Calculated properties

Q: What does r²SCAN+U give for CaCoO7P2 [P2_1/c]?
A: The closest P–O contact distance is 1.51 Å, the closest Co–O contact distance is 2.00 Å and the closest Ca–O contact distance is 2.37 Å.

Q: What does DFT (r2SCAN) give for Mn2MoTa3 [P4/mmm]?
A: The closest Ta–Mn contact distance is 2.66 Å and the closest Ta–Mo contact distance is 2.74 Å.

Q: What does r²SCAN+rVV10 give for YAuTe2 [Ima2]?
A: The closest Au–Te contact distance is 2.71 Å and the closest Y–Te contact distance is 3.03 Å.

Task: estimate the DFT (r2SCAN) result for Ba2Ga3MgSn4 [P-4m2].
Answer: closest Ga–Sn contact distance 2.72 Å, closest Mg–Sn contact distance 2.90 Å and closest Ba–Sn contact distance 3.71 Å